Simulation summary

Within PBE, the (001) B1 columbium carbide surface (film 6.7 angstroms in thickness) is found to have an electronic density of states near the Fermi level (within about 0.2 eV) of 0.392 states/eV per atom. Within PBEsol, cubic gallium mononitride is found to have a bulk modulus B0 of 188 GPa. As measured, GaN (hexagonal, P63mc) has a bulk modulus of 188 GPa. NbWS2Se2 (space group Cm) was studied in PBE+D3(BJ), where its formation energy from the elements equals -0.87 eV/atom. A neutral Cu interstitial in CsAg2I3 (space group Cmcm) (24-atom cell, from the pure elements) was studied in r²SCAN (remark: doubtful: it includes the strain energy of another functional's geometry), where its E_form equals 2.32 eV.